Formula  System  Theory  Remark  Grafting density giving the lowest per-molecule energy (of 3.92, 4.58 and 5.49) [molecules/nm²]
bare Au(111)  ordered monolayer of the thiol C11H24OS (R-SH → RS* + ½ H2, R = 11-hydroxyundecyl)  r2SCAN+rVV10 on rev-vdW-DF2 geometries  this kind of calculation missed its lab check; without the metal adatoms that real thiolates bind; without the herringbone reconstruction  4.58